DFT results

Q: What does harmonic transition-state theory on optB88-vdW//rev-vdW-DF2 give for the reaction NH3* → NH2* + H* on Mo(110) precovered with 7.1 CO per nm² (1.12 nm² cell) (remark: the same calculation in rev-vdW-DF2 missed its lab check on clean surfaces' barriers; the layer rearranges into a higher form than its reference, and a lower one may exist; any barrier to entering the layer is left out)?
A: The log10(reaction probability per collision from the gas) at 300 °C, site blocking by the layer ignored is -0.1.